Computed values

[rev-vdW-DF2] SiH3CH3 adsorbed on Co/Si-terminated CoSi(100) precovered with 0.6 iPr-dad per nm², 1.56 nm² cell, iPr-dad: 1,4-diisopropyl-1,4-diazabutadiene (remark: an adsorbed state may be short-lived; it may split as it lands): minimum bond length from adsorbed-species silicon to surface cobalt = 2.31 angstrom, minimum Si-Si bond length between adsorbate and surface = 2.73 angstrom, minimum bond length from adsorbed-species hydrogen to surface cobalt = 1.50 angstrom, internal C-H bond length of the adsorbate = 1.10 angstrom, internal C-Si bond length of the adsorbate = 1.89 angstrom, d_max(Si-H) within the adsorbate = 1.83 angstrom